crystal	space group	method	remark	highest Γ-point phonon frequency [cm^-1]
Ti$_2$Nb$_2$CN$_3$	P4mm	DFT (PBEsol)	without LO-TO splitting	632
Ba$_2$AuSe	Pmmn	DFT (r2SCAN)	without LO-TO splitting	118
CaAuAl	P-62m	PET-OMAD-S (machine-learned potential)	without LO-TO splitting	269
YAu2Al2	I4/mmm	DFT (PBEsol)	without LO-TO splitting	318